Calculated properties

Q: What does B2GP-PLYP-D3(BJ)//ωB97X-D3(BJ) give for the gas-phase dissociative ionization e⁻ + MnEt(CO)5 → MnEt(CO)4 + CO⁺ + 2 e⁻ (remark: not checked against measurements)?
A: The 0 K thermochemical limit for the reaction is 15.10 eV.

Q: What does r2SCAN-D4//ωB97X-D3(BJ) give for the gas-phase ion-pair formation e⁻ + SePh2 → SePh⁻ + Ph⁺ + e⁻ (remark: not checked against measurements)?
A: The 0 K thermochemical limit for the reaction is 8.88 eV.

Q: What does r2SCAN-D4//ωB97X-D3(BJ) give for the gas-phase ion-pair formation e⁻ + AlCl(NMe2)2 → AlCl(NMe2)⁻ + NMe2⁺ (rearranged) + e⁻ (remark: not checked against measurements)?
A: The 0 K thermochemical limit for the reaction is 8.00 eV.

Q: What does r2SCAN-D4//ωB97X-D3(BJ) give for the gas-phase dissociative electron attachment e⁻ + NbF4(NHtBu) → NbF4 + NHtBu⁻ (remark: not checked against measurements)?
A: The 0 K thermochemical limit for the reaction is 2.69 eV.

Task: estimate the PBE0-D3(BJ)//ωB97X-D3(BJ) result for the gas-phase dissociative electron attachment e⁻ + SbH2(OSiMe3) → SbH2⁻ + OSiMe3 (remark: not checked against measurements).
Answer: 0 K thermochemical limit for the reaction 1.97 eV

Q: What does PBE0-D3(BJ)//ωB97X-D3(BJ) give for the gas-phase ion-pair formation e⁻ + B(iPr)3 → B(iPr)2⁺ + iPr⁻ + e⁻ (remark: not checked against measurements)?
A: The 0 K thermochemical limit for the reaction is 10.01 eV.

Task: estimate the r2SCAN-D4//ωB97X-D3(BJ) result for the gas-phase dissociative electron attachment e⁻ + MgCpPh → MgCp + Ph⁻ (remark: not checked against measurements).
Answer: 0 K thermochemical limit for the reaction 1.99 eV

Task: estimate the r2SCAN-D4//ωB97X-D3(BJ) result for the gas-phase dissociative electron attachment e⁻ + MgCp(NHtBu) → Mg(NHtBu)⁻ + Cp (remark: not checked against measurements).
Answer: 0 K thermochemical limit for the reaction 2.46 eV

Q: What does PBE0-D3(BJ)//ωB97X-D3(BJ) give for the gas-phase dissociative ionization e⁻ + MgCp(SiH3) → MgCp + SiH3⁺ + 2 e⁻ (remark: not checked against measurements)?
A: The 0 K thermochemical limit for the reaction is 10.76 eV.

Task: estimate the CCSD(T)//ωB97X-D3(BJ) result for the gas-phase ion-pair formation e⁻ + PCl2(NHtBu) → PCl(NHtBu)⁺ + Cl⁻ + e⁻ (remark: not checked against measurements).
Answer: 0 K thermochemical limit for the reaction 6.45 eV

Q: What does B2GP-PLYP-D3(BJ)//ωB97X-D3(BJ) give for the gas-phase dissociative ionization e⁻ + CrCp(CO)(NO) → CrCp(CO)⁺ + NO + 2 e⁻ (remark: not checked against measurements)?
A: The 0 K thermochemical limit for the reaction is 8.31 eV.

Task: estimate the PBE0-D3(BJ)//ωB97X-D3(BJ) result for the gas-phase ion-pair formation e⁻ + La(NH2)(OiPr)2 → La(OiPr)2⁺ + NH2⁻ + e⁻ (remark: not checked against measurements).
Answer: 0 K thermochemical limit for the reaction 7.87 eV

Task: estimate the ωB97M-V//ωB97X-D3(BJ) result for the gas-phase dissociative electron attachment e⁻ + Ti(NHMe)(NMe2)3 → Ti(NHMe)(NMe2)2 + NMe2⁻ (remark: not checked against measurements).
Answer: 0 K thermochemical limit for the reaction 2.75 eV

Task: estimate the CCSD(T)//ωB97X-D3(BJ) result for the gas-phase dissociative electron attachment e⁻ + PMe2(NHtBu) → PMe2⁻ + NHtBu (remark: not checked against measurements).
Answer: 0 K thermochemical limit for the reaction 2.63 eV

Task: estimate the r2SCAN-D4//ωB97X-D3(BJ) result for the gas-phase dissociative electron attachment e⁻ + Cr(CO)4(PH3) → Cr(CO)3(PH3)⁻ + CO (remark: not checked against measurements; the double hybrid and the other functionals disagree).
Answer: 0 K thermochemical limit for the reaction 0.42 eV

Q: What does CCSD(T)//ωB97X-D3(BJ) give for the gas-phase ion-pair process e⁻ + Co(CO)3(NO) → Co(CO)3⁺ + NO⁻ + e⁻ (remark: not checked against measurements; some of this molecule's thresholds have a large triples correction)?
A: The 0 K thermochemical limit for the reaction is 9.56 eV.

Task: estimate the CCSD(T)//ωB97X-D3(BJ) result for the gas-phase dissociative ionization e⁻ + nacnac → CH3NCCHC(CH3)NCH3 + CH3⁺ + 2 e⁻ (parent molecule: the neutral radical of the N,N'-dimethyl-2,4-pentanediiminato ligand) (remark: not checked against measurements).
Answer: 0 K thermochemical limit for the reaction 11.48 eV

Task: estimate the r2SCAN-D4//ωB97X-D3(BJ) result for the gas-phase ion-pair formation e⁻ + La(OH)(OiPr)2 → La(OH)(OiPr)⁺ + OiPr⁻ + e⁻ (remark: not checked against measurements).
Answer: 0 K thermochemical limit for the reaction 7.59 eV

Task: estimate the CCSD(T)//ωB97X-D3(BJ) result for the gas-phase dissociative ionization e⁻ + NbCl4(NCO) → NbCl3(NCO)⁺ + Cl + 2 e⁻ (remark: not checked against measurements; some of this molecule's thresholds have a large triples correction).
Answer: 0 K thermochemical limit for the reaction 10.50 eV

Q: What does B2GP-PLYP-D3(BJ)//ωB97X-D3(BJ) give for the gas-phase dissociative ionization e⁻ + TiCl3(dmp) → TiCl2(dmp) + Cl⁺ + 2 e⁻ (dmp: 3-dimethylaminopropyl) (remark: not checked against measurements)?
A: The 0 K thermochemical limit for the reaction is 16.65 eV.

Task: estimate the B2GP-PLYP-D3(BJ)//ωB97X-D3(BJ) result for the gas-phase ion-pair formation e⁻ + Zr(OMe)4(NHMe2) → Zr(OMe)3(NHMe2)⁺ + OCH3⁻ + e⁻ (remark: not checked against measurements).
Answer: 0 K thermochemical limit for the reaction 7.45 eV

Task: estimate the ωB97M-V//ωB97X-D3(BJ) result for the gas-phase dissociative electron attachment e⁻ + La(NEtMe)2(OH) → La(NEtMe)2⁻ + OH (remark: not checked against measurements).
Answer: 0 K thermochemical limit for the reaction 4.73 eV

Q: What does CCSD(T)//ωB97X-D3(BJ) give for the gas-phase dissociative electron attachment e⁻ + AlMe2(CH2Ph) → AlMe(CH2Ph) + CH3⁻ (remark: not checked against measurements)?
A: The 0 K thermochemical limit for the reaction is 3.49 eV.

Task: estimate the r2SCAN-D4//ωB97X-D3(BJ) result for the gas-phase ion-pair formation e⁻ + Y(OH)(OEt)2 → Y(OEt)2⁺ + OH⁻ + e⁻ (remark: not checked against measurements).
Answer: 0 K thermochemical limit for the reaction 8.82 eV